Calculated properties

Formula & Symmetry & Method & Result \\
\hline
Ca$_{2}$Ni$_{3}$Sn$_{5}$ & Ibam & r²SCAN & E$_{f}$ -0.40 eV per atom \\
CoRhAs & Pnma & r²SCAN & reflectance at 450 nm 49 %; reflectance at 550 nm 48 %; reflectance at 633 nm 50 %; reflectance at 650 nm 50 % \\
Mg$_{2}$HfPd$_{8}$ & C2/m & r²SCAN & real part of the relative permittivity at 633 nm -2.0; ε$_{2}$ at 633 nm 22 \\
BaCu4O4 & P4/nbm & r2SCAN+U & local magnetic moment on O 0.15 μ_B \\
BaCdGe & P6$_{3}$/mmc & r²SCAN & small-sphere absorption in water over the 400–700 nm range 17 μm²/μm³; small-sphere absorption in water over the 700–1350 nm range 3.7 μm²/μm³ \\
Ba$_{3}$BiN & P6$_{3}$/mmc & r2SCAN with spin–orbit coupling & magnitude of the valence-band spin splitting 0.00 meV; valence-band spin-splitting constant 0.00 eV Å; SOC-induced conduction-band spin splitting 0.00 meV; spin-splitting parameter α of the conduction band 0.00 eV Å \\
Zr$_{6}$MoCo$_{5}$ & Cmmm & r²SCAN & saturation magnetization 0.22 T; spin polarization at the Fermi level 51 % \\
SrAs$_{2}$S$_{4}$ & P1 & r2SCAN+rVV10 shifted to the HSE06 gap & n(589 nm) at 17° from c 2.57; n(589 nm, E nearly ⊥ ac) 2.96; refractive index at 589 nm for light polarized at 15° to a 3.35 \\
LaNiSi & P2$_{1}$3 & r²SCAN & unscreened plasma frequency 2.15 eV; root-mean-square Fermi velocity 1.96 ×10⁵ m/s; interconnect figure of merit ρλ 23.6 ×10⁻¹⁶ Ω m² \\
Na$_{4}$WO$_{2}$N$_{2}$ & P$\bar{1}$ & r²SCAN & hole mass along an axis tilted 5° from [1$\bar{1}$0] 2.6 m₀; hole mass along an axis tilted 17° from [110] 17 m₀; effective mass of holes at 13° to the c-axis 41 m₀ \\
K3Sr2AmO6 & C2/m & r²SCAN & average net Bader charge per K atom 0.81 e; average net Bader charge per Sr atom 1.56 e; average net Bader charge per Am atom 2.35 e; average net Bader charge per O atom -1.32 e \\
Ta$_{4}$CuGe & P4/mcc & r²SCAN & L* (CIELAB colour) 78; CIELAB a* -2; b* 1; CIELAB chroma C* 2 \\